Simulation summary

According to PBEsol, a two-dimensional structure of GeSc2S2Te2 (+2% biaxial strain in its plane) has an energy relative to the unstrained cell of 6.535 meV/atom and a mean in-plane stress, positive in tension of 2.988 N/m.

According to MACE-MPA-0 (machine-learned potential), MgCdZn4S6 (R3m, No. 160) (+0.5% biaxial strain in the (11-20) plane) has an energy relative to the unstrained cell of 0.372 meV/atom and a mean in-plane stress, positive in tension of 0.550 GPa.

According to MACE-MPA-0 (machine-learned potential), Au2CuInSn4 (P2/m, No. 10) (+2.25% uniaxial strain along [100]) has an energy relative to the unstrained cell of 1.903 meV/atom and a uniaxial stress, positive in tension of 1.069 GPa.

At the r²SCAN level, WMoN2 (Pmm2) (+3% biaxial strain in the (010) plane) (remark: doubtful: it includes the strain energy of another functional's geometry) shows an energy relative to the unstrained cell of 47.91 meV/atom.

At the PBEsol level, beta-Si3N4 (+2% biaxial strain in the (0001) plane, other dimensions held) (remark: doubtful) shows an energy relative to the unstrained cell of 14.85 meV/atom.

According to PET-MAD-S 1.6 (machine-learned potential), MgZn3O4 (P3m1, No. 156) (+1% biaxial strain in the (0001) plane) has an energy relative to the unstrained cell of 1.571 meV/atom and a mean in-plane stress, positive in tension of 2.106 GPa.

According to CHGNet 0.3.0 (machine-learned potential), Li2TaNbO6 (R3, No. 146) (+1.5% biaxial strain in the (11-20) plane) has an energy relative to the unstrained cell of 2.861 meV/atom and a mean in-plane stress, positive in tension of 2.685 GPa.

According to EAM (force field), Fe2Ni (P-3m1, No. 164) (+2% biaxial strain in the (0001) plane) has an energy relative to the unstrained cell of 7.947 meV/atom and a mean in-plane stress, positive in tension of 5.220 GPa.

At the PBE level, Ag5Ti2F13 (C2/m, No. 12) (+1.5% biaxial strain in the (001) plane, other dimensions held) shows an energy relative to the unstrained cell of 2.240 meV/atom and a mean in-plane stress, positive in tension of 1.605 GPa.

According to SevenNet-l3i5 (machine-learned potential), Ga4P3As (P-4m2, No. 115) (-1.6% biaxial strain in the (001) plane) has an energy relative to the unstrained cell of 3.581 meV/atom and a mean in-plane stress, positive in tension of -1.685 GPa.

According to PET-MAD-S 1.6 (machine-learned potential), monoclinic Cu6Sn5 (+2% biaxial strain in the (001) plane, other dimensions held) has an energy relative to the unstrained cell of 8.287 meV/atom and a mean in-plane stress, positive in tension of 3.588 GPa.

According to CHGNet 0.3.0+D3(BJ) (machine-learned potential), InAlP2 (P-4m2, No. 115) (+1% biaxial strain in the (001) plane, other dimensions held) has an energy relative to the unstrained cell of 2.172 meV/atom and a mean in-plane stress, positive in tension of 1.536 GPa.